Calculated properties

The (10-10) surface of Ti6ZnAs2 (P-62m, #189) (t_film = 17.8 Å) was studied in DFT (PBEsol), where its D(E) averaged from about 0.2 eV below to about 0.2 eV above E_F equals 1.008 states/eV per atom.

SrAuAs (I41md, #109) was studied in BEEF-vdW, where its D(E) averaged from about 0.2 eV below to about 0.2 eV above E_F equals 0.242 states/eV per atom.